Relaxed structures from a DFT study of an adlayer of Al(CH3) on Al/Ru-terminated RuAl(110)

They can include metastable forms and reference structures, such as a clean host or a free molecule. Learned potentials proposed many of the starting structures, and made any amorphous part.

A slab (Al44C12H36Ru32), relaxed in rev-vdW-DF2 with the first 32 atoms held:
124
Lattice="10.3674 0 0 -3.4558 9.7744 0 0 0 25" pbc="T T F"
Ru 0.864 1.222 6
Al 3.456 1.222 6
Ru 6.048 1.222 6
Al 8.639 1.222 6
Al 0 3.665 6
Ru 2.592 3.665 6
Al 5.184 3.665 6
Ru 7.776 3.665 6
Ru -0.864 6.109 6
Al 1.728 6.109 6
Ru 4.32 6.109 6
Al 6.912 6.109 6
Al -1.728 8.553 6
Ru 0.864 8.553 6
Al 3.456 8.553 6
Ru 6.048 8.553 6
Al 0 0 8.116
Ru 2.592 0 8.116
Al 5.184 0 8.116
Ru 7.776 0 8.116
Ru -0.864 2.444 8.116
Al 1.728 2.444 8.116
Ru 4.32 2.444 8.116
Al 6.912 2.444 8.116
Al -1.728 4.887 8.116
Ru 0.864 4.887 8.116
Al 3.456 4.887 8.116
Ru 6.048 4.887 8.116
Ru -2.592 7.331 8.116
Al 0 7.331 8.116
Ru 2.592 7.331 8.116
Al 5.184 7.331 8.116
Ru 0.857 1.202 10.194
Al 8.648 1.237 10.247
Ru 6.036 1.252 10.228
Ru 2.574 3.681 10.159
Ru 7.753 3.651 10.236
Ru 4.33 6.111 10.199
Ru 6.075 8.549 10.162
Ru 0.87 8.56 10.203
Al 3.446 8.551 10.236
Al 3.462 1.225 10.259
Al -0.029 3.66 10.26
Al 5.181 3.673 10.288
Ru -0.85 6.092 10.264
Al 1.71 6.12 10.253
Al 6.923 6.098 10.272
Al -1.711 8.532 10.283
Al 1.717 2.498 12.084
Al 3.41 4.849 12.117
Al 5.167 0.009 12.241
Al 8.572 4.758 12.226
Al 0.059 7.449 12.243
Al 5.258 7.443 12.168
Al 6.89 9.668 12.227
Al 6.901 2.458 12.315
Ru 7.76 0.021 12.369
Ru 2.553 0.066 12.539
Ru 2.651 7.244 12.516
Ru -0.776 2.342 12.642
Ru 4.286 2.48 12.599
Ru -2.513 7.222 12.608
Ru 5.919 5.016 12.73
Ru 0.756 4.968 12.856
Al 4.288 6.178 14.234
Al 1.039 1.27 14.275
Al -0.985 6.104 14.333
Al 3.348 8.726 14.296
Al 8.448 1.142 14.437
Al 2.638 3.571 14.352
Al 5.499 3.422 14.534
Al -1.749 8.588 14.463
Al 3.662 1.07 14.595
Al 1.672 6.401 14.646
Al 0.035 3.541 14.76
Al 6.895 6.224 14.784
H 8.47 3.755 15.066
H 1.138 9.133 15.212
H 5.629 0.871 15.27
C 8.403 4.76 15.539
C 2.091 9.58 15.547
H 5.466 8.114 15.612
C 4.548 7.539 15.741
H 7.35 4.652 15.826
C 0.628 0.017 15.933
C -0.817 7.554 16.031
H 6.727 9.069 16.019
C 3.343 4.28 16.136
H 3.779 8.24 16.12
H 0.179 0.957 16.293
H -0.031 8.258 16.294
C 8.2 0.927 16.442
C 6.062 3.148 16.449
H 4.051 5.069 16.409
H -0.468 6.6 16.44
H -1.509 4.777 16.532
C 3.283 1.137 16.624
H 7.125 2.973 16.599
H 3.748 3.362 16.565
H 4.663 6.946 16.65
H 2.118 9.535 16.641
H 2.42 4.487 16.678
C 1.839 6.696 16.672
H -1.682 7.75 16.671
H -2.099 9.586 16.718
H 7.162 1.007 16.757
C 0.241 3.425 16.792
H 5.102 9.734 16.808
H 2.395 1.689 16.947
H 5.555 2.307 16.928
C 6.814 6.535 16.884
H 3.193 0.123 17.033
H 8.75 1.681 17.016
H 5.8 4.035 17.041
H 1.6 7.714 16.985
H 2.831 6.481 17.066
H 4.129 1.566 17.171
H 1.056 2.789 17.158
H 0.433 4.427 17.204
H 1.157 6.045 17.236
H -0.679 3.089 17.288
H 6.02 5.902 17.314
H 6.627 7.546 17.268
H 7.734 6.179 17.365
